Calculated properties

When the reactant complex of the gas-phase ligand exchange Rh(MeCp)(chd) + AlH3 → RhH(chd) + AlH2(MeCp) (singlet; chd: 1,3-cyclohexadiene) is calculated with ωB97X-D3(BJ), the S_rel (298 K, 1 bar, separated reactants as zero) is -156.6 J/(mol K), the d(Rh–Al) of the additional bond between the reactants is 2.82 Å, the Mayer bond order (MBO) of the additional Rh–Al bond linking the reactants is 0.25 and the Hirshfeld fragment charge (first reactant) is 0.33 e.
We ran ωB97X-D3(BJ) on the complex between the products MoOCl2 and HCl of the gas-phase MoOCl3 + H abstraction reaction (S = 1) and found that its S_rel (298 K, 1 bar, separated reactants as zero) is -83.5 J/(mol K), its Hirshfeld fragment charge (first reactant) is -0.16 e and its integrated spin density on the atoms of reactant 1 is 1.99.
When the product complex of the gas-phase abstraction NbF5 + SiH3 → NbF4 + SiH3F (doublet) is calculated with ωB97X-D3(BJ), the S_rel (298 K, 1 bar, separated reactants as zero) is -123.0 J/(mol K), the Hirshfeld fragment charge (first reactant) is -0.27 e and the integrated spin density on the atoms of reactant 1 is 1.00.
We ran ωB97X-D3(BJ) on the reactant complex of the gas-phase protolysis NiCl2 + CH3OH → Ni(CH3O)Cl + HCl (triplet) and found that its S_rel (298 K, 1 bar, separated reactants as zero) is -124.9 J/(mol K), its Hirshfeld fragment charge (first reactant) is -0.23 e and its integrated spin density on the atoms of reactant 1 is 1.94.
When the product complex of the gas-phase ligand exchange MoH2Cp2 + BCl3 → MoHCp2Cl + BHCl2 (singlet) is calculated with ωB97X-D3(BJ), the S_rel (298 K, 1 bar, separated reactants as zero) is -162.7 J/(mol K) and the Hirshfeld fragment charge (first reactant) is 0.38 e.
When the product complex of the gas-phase ligand exchange NbF5 + AlH3 → NbHF4 + AlH2F (singlet) is calculated with ωB97X-D3(BJ), the S_rel (298 K, 1 bar, separated reactants as zero) is -133.7 J/(mol K), the d(Nb–Al) of the additional bond between the reactants is 2.96 Å, the Mayer bond order (MBO) of the additional Nb–Al bond linking the reactants is 0.21, the d(Nb–H) of the additional bond between the reactants is 1.87 Å, the Mayer bond order (MBO) of the additional Nb–H bond linking the reactants is 0.61 and the d(F–Al) of the additional bond between the reactants is 1.76 Å.
We ran ωB97X-D3(BJ) on the initial complex of TaF5 with SiH2Cl2 on the gas-phase ligand-exchange pathway to TaClF4 + SiH2ClF (spin-zero state) and found that its S_rel (298 K, 1 bar, separated reactants as zero) is -145.3 J/(mol K) and its Hirshfeld fragment charge (first reactant) is -0.19 e.
When the encounter complex in the gas-phase protolytic reaction of AlCl3 with HI yielding AlCl2I and HCl (spin-zero state) is calculated with ωB97X-D3(BJ), the S_rel (298 K, 1 bar, separated reactants as zero) is -115.6 J/(mol K) and the Hirshfeld fragment charge (first reactant) is -0.31 e.
We ran ωB97X-D3(BJ) on the product-side complex on the gas-phase silylation pathway from TaF5 + SiHCl3 to Ta(SiCl3)F4 + HF (spin-zero state) and found that its S_rel (298 K, 1 bar, separated reactants as zero) is -146.9 J/(mol K) and its Hirshfeld fragment charge (first reactant) is -0.09 e.
When the prereaction complex for SiCl(CH3)3(g) + HOSiH2OSiH2OH(g) → Si(CH3)3(OSiH2OSiH2OH)(g) + HCl(g) (singlet; second reactant: a molecular model of a pair of neighbouring silanols; surface modeled: silica) is calculated with ωB97X-D3(BJ), the S_rel (298 K, 1 bar, separated reactants as zero) is -161.8 J/(mol K) and the Hirshfeld fragment charge (first reactant) is 0.10 e.
We ran ωB97X-D3(BJ) (ωB97X-V for some structures) on the initial complex of ReCl5 with Si2H6 on the gas-phase ligand-exchange pathway to ReHCl4 + SiH3SiH2Cl (S = 1) and found that its S_rel (298 K, 1 bar, separated reactants as zero) is -141.2 J/(mol K).
We ran ωB97X-D3(BJ) on the reactant complex of the gas-phase oxidative addition Ru(tmm)(CO)2 + CH4 → RuH(CH3)(tmm)(CO)2 (singlet; tmm: trimethylenemethane) and found that its S_rel (298 K, 1 bar, separated reactants as zero) is -118.3 J/(mol K) and its Hirshfeld fragment charge (first reactant) is -0.05 e.